CeCdBr$_{6}$ (space group C2/m, no. 12) / r2SCAN+rVV10 shifted to the HSE06 gap / theoretical absorption edge offset above E$_{g}$: 0.17 eV / energy at which direct absorption first reaches 10 per micrometre: 2.57 eV / absorption coefficient at 589 nm from direct transitions: 0.00 per μm / ideal PCE at 0.5 μm absorber thickness (direct transitions only): 12.4 %
Rb$_{2}$TiP$_{2}$ (space group Ibam, no. 72) / r2SCAN+rVV10 shifted to the HSE06 gap / theoretical absorption edge offset above E$_{g}$: 0.08 eV / energy at which direct absorption first reaches 10 per micrometre: 1.31 eV
Rb$_{2}$Pu$_{3}$AsO$_{12}$ (space group P1, no. 1) / r2SCAN shifted to the HSE06 gap / theoretical absorption edge offset above E$_{g}$: 0.23 eV / energy at which direct absorption first reaches 10 per micrometre: 3.28 eV / absorption coefficient at 589 nm from direct transitions: 0.00 per μm / ideal PCE at 0.5 μm absorber thickness (direct transitions only): 16.0 %
Ca$_{2}$CdAs$_{2}$ (space group Cmc2$_{1}$, no. 36) / r2SCAN+rVV10 shifted to the HSE06 gap / theoretical absorption edge offset above E$_{g}$: 0.14 eV / energy at which direct absorption first reaches 10 per micrometre: 2.36 eV / absorption coefficient at 589 nm from direct transitions: 4.2 per μm / ideal PCE at 0.5 μm absorber thickness (direct transitions only): 25.4 %
Mn$_{2}$CrO$_{4}$ (space group C2/c, no. 15) / r2SCAN+U shifted to the HSE06 gap / theoretical absorption edge offset above E$_{g}$: 0.09 eV / energy at which direct absorption first reaches 10 per micrometre: 3.52 eV / absorption coefficient at 589 nm from direct transitions: 0.00 per μm / ideal PCE at 0.5 μm absorber thickness (direct transitions only): 7.9 %
NaSr$_{2}$LaS$_{4}$ (space group P2/m, no. 10) / r2SCAN+rVV10 shifted to the HSE06 gap / theoretical absorption edge offset above E$_{g}$: 0.81 eV / energy at which direct absorption first reaches 10 per micrometre: 3.70 eV / absorption coefficient at 589 nm from direct transitions: 0.00 per μm / ideal PCE at 0.5 μm absorber thickness (direct transitions only): 2.5 %
Cs$_{2}$MnAuBr$_{6}$ (space group I4/mmm, no. 139) / r2SCAN+U+rVV10 shifted to the HSE06 gap / theoretical absorption edge offset above E$_{g}$: 0.14 eV / energy at which direct absorption first reaches 10 per micrometre: 1.37 eV / absorption coefficient at 589 nm from direct transitions: 19 per μm / ideal PCE at 0.5 μm absorber thickness (direct transitions only): 25.4 %
MnMoSe$_{4}$ (space group P-6m2, no. 187) / r2SCAN+rVV10 shifted to the HSE06 gap / theoretical absorption edge offset above E$_{g}$: 0.79 eV / energy at which direct absorption first reaches 10 per micrometre: 1.79 eV / absorption coefficient at 589 nm from direct transitions: 25 per μm / ideal PCE at 0.5 μm absorber thickness (direct transitions only): 11.6 %